{"compound": "InSbNP", "space_group": "P3m1", "method": "HSE06@PBE", "computed bandgap [eV]": 0.8}
{"compound": "LiTi3S6", "space_group": "P-3m1", "system": "biaxial ε∥ = +2%, (0001) plane", "method": "vdW-DF-cx", "computed bandgap [eV]": 0.0}